HSE06-D3(BJ)//r2SCAN+rVV10 predicts that the reaction [C2H5O]* + Hf(OtBu)4 → OtBu* + [C2H5O]Hf(OtBu)3 (Hf(OtBu)4 = tetrakis(tert-butoxo)hafnium) at a full inhibitor layer of ethanol (bound by EtOH + OH* → C2H5O* + H2O; 5.9 per nm²) on a-HfO2 with a surface OH coverage of 6.7 per nm² (1.19 nm² surface unit cell) (remark: not checked against measurements; in the adsorbed product the ligand only bridges to the surface; one patch of a glass that a learned potential made) has a reaction energy (from the separated reactants to the adsorbed products) of 1.75 eV. rev-vdW-DF2 predicts that CH3C(CH)CH(ads) → CH3CCH(ads) + CH(ads) on Mo(110) (remark: not checked against measurements) has a reaction energy (each species adsorbed separately) of -1.12 eV. rev-vdW-DF2//r2SCAN+rVV10 gives the reaction OH* + BuNH2 → C4H10N* + H2O (BuNH2 = butylamine) on amorphous SiO2 with 4.1 OH per nm² (1.45 nm² cell) (remark: not checked against measurements; one patch of a glass that a learned potential made; the slab has a lower form) a reaction energy (from the separated reactants to the separated products) of 0.23 eV and a reaction energy (from the separated reactants to the separated products, with the surface annealed) of 0.10 eV. HSE06-D3(BJ)//r2SCAN+rVV10 with a ωB97M-V cluster correction predicts that the etch step (*Si)2(*SiCl)Si• + ClF3(g) → (*Si)2(*SiCl)SiF + ClF2(g) (the dangling bond taking F from ClF3) on Si(100)-(2×1):Cl with one Cl per dimer atom (1.18 nm² supercell) (remark: not checked against measurements; a structure isn't fully relaxed; other bonds change too) has a reaction energy (from the separated reactants to the separated products) of -3.72 eV and a desorption energy of the gaseous product of 2.87 eV. rev-vdW-DF2 gives the surface reaction C2H4(a) → CH2CH(a) + H(a) on the Si termination of hexagonal MoSi2(10-11) (remark: not checked against measurements) a reaction energy (each species adsorbed separately) of 0.12 eV. optB88-vdW//rev-vdW-DF2 gives the reaction CH3CCH3* → CH3CCH2* + H* on Al-terminated Al3Ti(110) (remark: not checked against measurements) a reaction energy (each species adsorbed separately) of 0.38 eV. RPBE//rev-vdW-DF2 predicts that *CF3CHO → *CF3CO + *H over Ir(211) (remark: not checked against measurements) has a reaction energy (each species adsorbed separately) of -0.64 eV. r2SCAN+rVV10//rev-vdW-DF2 predicts that the elementary step CH3CH2CH3* + * → CH3CH2CH2* + H* on CoSi2(111) with Si termination (remark: not checked against measurements) has a reaction energy (each species adsorbed separately) of -0.32 eV.